| compound | system | functional | remark | C_Q(⁷¹Ga) [MHz] |
|---|---|---|---|---|
| low-density amorphous InGaZnO₄ (5.24 g/cm³) | Ga atom (bonded to 4 O at 1.82 to 1.87 Å) (the 3rd highest in coupling of 3 such), sample 4, generated by quenching, no defect introduced | r2SCAN with semicore states | such values missed their lab check; a learned potential made the glass | 14.1 |